With WC, we obtain for Ta2AuAl (#99) a density of states within about 0.2 eV of the Fermi level of 0.564 states/eV per atom and a mean Fermi velocity of 3.742 10⁵ m/s. With HSE06, we obtain for Mg2Cd2S2TeSe (#123) an energy of mixing from MgCdSSe and MgCdSTe in the P4/mmm structure of 16.72 meV/atom. With HSE06, we obtain for a neutral interstitial He atom (He_i) in K2AgCuF6 (#139) (30-atom simulation cell) a density of states within about 0.4 eV of the Fermi level of 0.215 states/eV per atom. With PBEsol, we obtain for CoPTe(010) surface (#14) (film thickness 8.7 Å) a work function of 4.82 eV. Calculations on Mn2CrCo6Ge3 (#12) with PET-OMat-S (machine-learned potential) yield a bulk modulus of 179 GPa. Calculations on Mo on the Ge site (Mo_Ge) in L12 Fe3Ge (1 of 8 replaced) with r2SCAN (remark: doubtful: the k-mesh, or the interpolation on it, may be too coarse) yield a lattice constant a of 3.669 Å, a mean distance from the doped site to its 12 nearest neighbours of 2.634 Å and a change in volume per atom of 0.193 %. With vdW-DF3-opt1, we obtain for Ge on the In site (Ge_In) in AuCu4In (#216) (1 of 4 replaced) a density of states within about 0.4 eV of the Fermi level of 0.353 states/eV per atom. With HSE06, we obtain for the (010) surface of K2MgH3F (Immm) (10.1 Å film) an electron affinity of 0.88 eV. With LDA, we obtain for As on the Sb site (As_Sb) (4-fold site) in Ca2IrNi4Sb3 (#21) (1 of 9 replaced) (remark: doubtful: it includes the strain energy of another functional's geometry) a substitution energy of -0.28 eV. Calculations on MgLaSc2Pd4 (#166) with r2SCAN yield a density of states within about 0.2 eV of the Fermi level of 0.651 states/eV per atom. With HISS, we obtain for a neutral S monovacancy (V_S) (next to 2 Cd and 4 Pb) in Pb6CdSnS8 (#10) (32-atom simulation cell) a calculated widest gap near the Fermi level of 0.563 eV and a calculated gap between filled and empty levels of 0.563 eV. With DD-r2SCANH, we obtain for CsVN2 (#227) a calculated band gap of 1.03 eV. Calculations on GeS2(100) surface (#43) (film thickness 6.4 Å) with PBEsol yield a surface energy of 0.41 J/m². Calculations on Pb on the Sb site (Pb_Sb) (site 2 of 2) in AuSb4Te7 (#164) (1 of 12 replaced) with PET-MAD-S 1.6 (machine-learned potential) (remark: doubtful: it includes the strain energy of another functional's geometry) yield a substitution energy of -0.55 eV. With MS0, we obtain for the (11-20) surface of KPrS2 (R-3m) (4.1 Å film) a magnetic moment of 0.50 μB per atom. With PET-MAD-S 1.6 (machine-learned potential), we obtain for I on the Te site (I_Te) in La2AsTe (#160) (1 of 13 replaced) a substitution energy of 0.62 eV. Calculations on Ba4PdCuZn2 (#187) with r2SCAN yield a lattice constant a of 4.544 Å, a lattice constant c of 17.02 Å, a density of 4.637 g/cm³, a mean distance to the nearest neighbour of 3.000 Å and a shortest distance between two atoms of 2.624 Å. Calculations on Li2CdSiTeSe3 (#8) with PBEsol yield a hole mass (harmonic mean over directions) of 0.906 m_e, a shear modulus (Hill average) of 13.67 GPa, a Young's modulus (Hill average) of 36.34 GPa, a highest zone-centre vibration of the computed cell of 425.8 cm⁻¹, an energy of mixing from Li2CdSiSe4 and Li2CdSiTe4 in the I-42m structure of 5.346 meV/atom and a Poisson's ratio (Hill average) of 0.329. With r2SCAN+SOC, we obtain for Fe on the Hf site (Fe_Hf) in hexagonal HfB2 (1 of 8 replaced) (remark: doubtful) a density of states within about 0.4 eV of the Fermi level of 0.141 states/eV per atom, a net spin moment of the cell of 3.59 μB and a largest spin moment on one atom of 3.119 μB. With HSE06, we obtain for the (11-20) surface of MgCo4Ga3 (R-3m) (10.1 Å film) (remark: doubtful: it includes the strain energy of another functional's geometry) a surface energy of 2.05 J/m². With rMGGAC, we obtain for a sheet of W2S3Te (remark: doubtful) an ionization energy of 6.03 eV. Calculations on Cs2In2As2O(110) surface (#12) (film thickness 12.1 Å) with MS-PBEl yield an ionization energy of 3.22 eV. Calculations on monoclinic Y2O3 with SevenNet-l3i5 (machine-learned potential) yield a formation energy of -3.51 eV per atom. Experiment gives Y2O3 (cubic, Ia-3) a formation enthalpy of -455.4 kcal/mol (298 K). Calculations on the (10-10) surface of Y2Co3Ge (P63/mmc) (13.4 Å film) with r2SCAN yield a work function of 2.98 eV.